Simulation summary

Formula & Symmetry & Theory & Result \\
\hline
Pb2Mn(BO3)2 & C2/m & HSE06 & calculated bandgap 3.0 eV \\
KBaAsS4 & P21/m & r²SCAN+rVV10 & nearest-neighbour As–S distance 2.15 Å; nearest-neighbour Ba–S distance 3.13 Å; nearest-neighbour K–S distance 3.24 Å \\
Sr2Rh3As2 & C2/m & r²SCAN & (ρλ)_max (worst transport axis) 168 ×10⁻¹⁶ Ω m² \\
Pt5AlSb & P4/mmm & r²SCAN & reflectivity at 450 nm 67 %; reflectivity at 550 nm 67 %; reflectivity at 633 nm 65 %; reflectivity at 650 nm 65 % \\
PaHSe & P-6m2 & r²SCAN & formation energy per atom -1.1 eV per atom \\
K3Tl2AgCl6 & C2/m & HSE06 & calculated minimum vertical gap between the valence and conduction bands 4.69 eV; calculated energy gap including spin-orbit interaction 4.49 eV; calculated smallest direct gap including spin–orbit coupling (SOC) 4.51 eV \\
BaIn3Ge2 & C2/m & r²SCAN & mean imaginary part of the interband dielectric function from 800 to 2500 nm 37 \\
Rb2K3CuAs2 & P63/mmc & r²SCAN+rVV10 & atomic volume 34 Å3/atom \\